{"formula": "Mg2VCo5B2", "sg": "P4/mbm", "xc": "DFT-r2SCAN", "calculated electronic band gap [eV]": 0.00}
{"formula": "Na₂In₂As₃", "sg": "C2/m", "xc": "r2SCAN+rVV10", "calculated electronic band gap [eV]": 0.00}
{"formula": "Tl₂MnBr₄Cl₂", "sg": "I4/mmm", "xc": "DFT-HSE06", "calculated electronic band gap [eV]": 1.08}
{"formula": "Rb₃NaNi₂Cl₉", "sg": "P3̄m1", "xc": "r2SCAN+U+rVV10", "calculated electronic band gap [eV]": 0.00}
{"formula": "TiVCo", "sg": "Cmcm", "xc": "DFT-r2SCAN", "calculated electronic band gap [eV]": 0.00}
{"formula": "Nb₂MoMn", "sg": "Fm3̄m", "xc": "DFT-r2SCAN", "calculated electronic band gap [eV]": 0.00}
{"formula": "CsAgPdF₆", "sg": "P312", "xc": "DFT-r2SCAN", "calculated electronic band gap [eV]": 1.59}
{"formula": "PrCrO₄Cl", "sg": "C2/m", "xc": "DFT-HSE06", "remark": "4f levels left out", "calculated electronic band gap [eV]": 2.77}